[PBE+D3(BJ)] ordered W0.75Mo0.25Te2 (Pm, monoclinic), -2% [100] uniaxial strain: atomic volume = 24.5 A^3/atom
[PET-OMAD-S (machine-learned potential)] Ca6AuMg (C2/m): atomic volume = 33.2 A^3/atom